Sr2AuAl4Si3 (strontium gold aluminum silicide) (space group P-4m2, #115) by DFT (r2SCAN) → electric field gradient Vzz at Sr 1.90 ×10²¹ V/m², asymmetry parameter of the electric field gradient at Sr 0.46, Sr quadrupolar coupling magnitude 14.0 MHz, highest zero-field quadrupole resonance frequency of the Sr nuclei 2.30 MHz
intermetallic Co2Cu (space group P-3m1, #164) by DFT (r2SCAN) → electric field gradient Vzz at Co 1.80 ×10²¹ V/m², asymmetry parameter of the electric field gradient at Co 0.00, Co quadrupolar coupling magnitude 18.3 MHz, highest zero-field quadrupole resonance frequency of the Co nuclei 3.93 MHz, electric field gradient Vzz at Cu -0.46 ×10²¹ V/m², asymmetry parameter of the electric field gradient at Cu 0.00
HfSnO4 (space group Cmmm) by DFT (r2SCAN) → electric field gradient Vzz at Hf 12.8 ×10²¹ V/m², asymmetry parameter of the electric field gradient at Hf 0.95, Hf quadrupolar coupling magnitude 1042 MHz, highest zero-field quadrupole resonance frequency of the Hf nuclei 202 MHz, electric field gradient Vzz at Sn 5.65 ×10²¹ V/m², asymmetry parameter of the electric field gradient at Sn 0.86
intermetallic Mg6AgAu3 (space group P21/m, #11) by DFT (r2SCAN) → electric field gradient Vzz at Ag 1.55 ×10²¹ V/m², asymmetry parameter of the electric field gradient at Ag 0.66
intermetallic TiAl (space group Pnma, #62) by DFT (r2SCAN) → electric field gradient Vzz at Ti -2.95 ×10²¹ V/m², asymmetry parameter of the electric field gradient at Ti 0.04, Ti quadrupolar coupling magnitude 17.6 MHz, highest zero-field quadrupole resonance frequency of the Ti nuclei 3.78 MHz, electric field gradient Vzz at Al 1.44 ×10²¹ V/m², asymmetry parameter of the electric field gradient at Al 0.45
Tl2AcBiS4 (space group P2/m) by r2SCAN+rVV10 → electric field gradient Vzz at Bi -3.03 ×10²¹ V/m², asymmetry parameter of the electric field gradient at Bi 0.83, Bi quadrupolar coupling magnitude 30.9 MHz, highest zero-field quadrupole resonance frequency of the Bi nuclei 4.86 MHz, electric field gradient Vzz at Ac 14.9 ×10²¹ V/m², asymmetry parameter of the electric field gradient at Ac 0.43
CaCo3Ge2 (space group P6/mmm) by DFT (r2SCAN) → electric field gradient Vzz at Ca 0.19 ×10²¹ V/m², asymmetry parameter of the electric field gradient at Ca 0.00, Ca quadrupolar coupling magnitude 0.185 MHz, highest zero-field quadrupole resonance frequency of the Ca nuclei 0.040 MHz, electric field gradient Vzz at Co -6.02 ×10²¹ V/m², asymmetry parameter of the electric field gradient at Co 0.55
intermetallic Y3NbRu4 (space group P4/mmm, #123) by DFT (r2SCAN) → electric field gradient Vzz at Nb 1.31 ×10²¹ V/m², asymmetry parameter of the electric field gradient at Nb 0.00, Nb quadrupolar coupling magnitude 10.2 MHz, highest zero-field quadrupole resonance frequency of the Nb nuclei 1.69 MHz
intermetallic La5YCo3 (space group C2/m, #12) by DFT (r2SCAN) → electric field gradient Vzz at Y 7.05 ×10²¹ V/m², asymmetry parameter of the electric field gradient at Y 0.65
AgPSe3F6 (space group C2/m) by r2SCAN+rVV10 → electric field gradient Vzz at P -0.29 ×10²¹ V/m², asymmetry parameter of the electric field gradient at P 0.05
Ca2LaAgF8 (calcium lanthanum silver fluoride) (space group I4/mmm, #139) by DFT (r2SCAN) → electric field gradient Vzz at Ag -1.40 ×10²¹ V/m², asymmetry parameter of the electric field gradient at Ag 0.00, electric field gradient Vzz at Ca 0.62 ×10²¹ V/m², asymmetry parameter of the electric field gradient at Ca 0.00, Ca quadrupolar coupling magnitude 0.614 MHz, highest zero-field quadrupole resonance frequency of the Ca nuclei 0.132 MHz
B2CdHfO6 (space group R-3, #148) by DFT (r2SCAN) → electric field gradient Vzz at B 2.74 ×10²¹ V/m², asymmetry parameter of the electric field gradient at B 0.00, B quadrupolar coupling magnitude 2.69 MHz, highest zero-field quadrupole resonance frequency of the B nuclei 1.35 MHz, electric field gradient Vzz at O -5.98 ×10²¹ V/m², asymmetry parameter of the electric field gradient at O 0.76
LaIn2Ge (lanthanum indium germanide) (space group P4/mmm, #123) by DFT (r2SCAN) → electric field gradient Vzz at La 6.44 ×10²¹ V/m², asymmetry parameter of the electric field gradient at La 0.00, La quadrupolar coupling magnitude 32.1 MHz, highest zero-field quadrupole resonance frequency of the La nuclei 6.87 MHz, electric field gradient Vzz at In 7.95 ×10²¹ V/m², asymmetry parameter of the electric field gradient at In 0.91
SrNiRhSb2 (strontium nickel rhodium antimonide) (space group P4/nmm, #129) by DFT (r2SCAN) → electric field gradient Vzz at Sr 1.70 ×10²¹ V/m², asymmetry parameter of the electric field gradient at Sr 0.00, Sr quadrupolar coupling magnitude 12.6 MHz, highest zero-field quadrupole resonance frequency of the Sr nuclei 2.09 MHz, electric field gradient Vzz at Ni -0.54 ×10²¹ V/m², asymmetry parameter of the electric field gradient at Ni 0.00
Cu3S4Si (space group Pmn21, #31) by DFT (r2SCAN) → electric field gradient Vzz at Si -0.21 ×10²¹ V/m², asymmetry parameter of the electric field gradient at Si 0.27
PaTaVO6 (protactinium tantalum vanadium oxide) (space group P-31c, #163) by r2SCAN+U → electric field gradient Vzz at Ta 19.7 ×10²¹ V/m², asymmetry parameter of the electric field gradient at Ta 0.00, Ta quadrupolar coupling magnitude 1510 MHz, highest zero-field quadrupole resonance frequency of the Ta nuclei 324 MHz, electric field gradient Vzz at V 0.63 ×10²¹ V/m², asymmetry parameter of the electric field gradient at V 0.00